Calculated properties

low-density amorphous SiO2 network, reaction Si-O + H2O → Si-OH + H-O of one molecule with one Si-O bond, at one typical 1.63 Å bond of the attacked SiO4 unit, leaving O shared by 2 Si with a bond angle of 127°, molecule adjacent prior to reaction
functional: r2SCAN+rVV10
remark: the glass is a bond-switching model
d(Si–O) between the attacked and leaving atoms: 1.63 Å
distance of the molecule's oxygen atom from the attacked silicon atom: 4.31 Å
distance d(O–H) between the molecule's O and the H being transferred: 0.97 Å
distance between the leaving O and the transferred H: 2.32 Å

RuO2* → RuO* + O* on Ru(0001) precovered with 3.9 O/nm², lateral cell area: 1.02 nm²
functional: RPBE//rev-vdW-DF2
remark: the layer rearranges into a higher form than its reference, and a lower one may exist
activation barrier relative to the adsorbed reactant: 0.62 eV
reverse Ea relative to isolated adsorbed products: 0.60 eV